Computed values

formula	symmetry	system	theory	remark	result
Mg4Pt2PdAu	R-3m	Ga substituting for Pt, 1 in 8	r²SCAN+SOC	doubtful: it includes the strain energy of another functional's geometry	substitutional energy 1.3 eV
Ru3Ir2Cu2Al3	P-1	neutral ruthenium vacancy defect (Vac_Ru) (8-fold site), cell size N_atoms = 30	PBEsol	-	electronic density of states near the Fermi level (within about 0.4 eV) 0.855 states/eV per atom